Calculated properties

1. BiSeSn [P3m1], atomically thin sheet, 1 layer: rVV10 cleavage energy 0.92 J/m²
2. HfMoSn<sub>3</sub>Se<sub>10</sub> (hafnium molybdenum tin selenide) [No. 8], nanosheet, 1 layer: rVV10 cleavage energy 0.40 J/m²
3. S<sub>2</sub>Zr [R-3m], atomically thin sheet, 1 layer: r2SCAN+D3(BJ)-ATM cleavage energy 0.24 J/m²
4. ClSbTe [P3m1], atomically thin sheet, 2 layers: PET-OMAD-S+D3(BJ) (machine-learned potential) cleavage energy 0.53 J/m²
5. AsSe<sub>3</sub>Sn [R3m], atomically thin sheet, 1 layer: r2SCAN+D3(BJ) cleavage energy 0.36 J/m²
6. Se<sub>2</sub>Te [C2], atomically thin sheet, 5 layers: r2SCAN+D3(BJ)+SOC cleavage energy 0.39 J/m²
7. ZrVSe4 [P2/m], sheet, 2 layers: rVV10 cleavage energy 0.48 J/m²
8. RuS [P4/nmm], atomically thin sheet, 1 layer: vdW-DF2 cleavage energy 0.31 J/m²
9. ZrSnPtS6 [Cm], sheet, 2 layers: r2SCAN+rVV10 cleavage energy 0.32 J/m²
10. H3OBr [R3m], sheet, 1 layer: rVV10 cleavage energy 0.22 J/m²
11. Fe<sub>2</sub>Ga<sub>2</sub>S<sub>5</sub> [P6<sub>3</sub>/mmc], atomically thin sheet, 1 layer: r2SCAN+rVV10 (remark: not the ground state) cleavage energy 0.27 J/m²
12. Hf<sub>3</sub>S<sub>5</sub>Te [P31m], atomically thin sheet, 2 layers: rVV10 cleavage energy 0.35 J/m²
13. PtS<sub>6</sub>SnTi [R3], atomically thin sheet, 1 layer: LDA cleavage energy 0.29 J/m²
14. LiAlP2S6 [C2/c], sheet, 1 layer: rev-vdW-DF2 cleavage energy 0.26 J/m²
15. MnS<sub>6</sub>Te<sub>2</sub> [C2/m], atomically thin sheet, 1 layer: rVV10 cleavage energy 0.36 J/m²
16. epsilon-InSe [P-6m2], sheet, 1 layer: r2SCAN+D3(BJ) cleavage energy 0.25 J/m²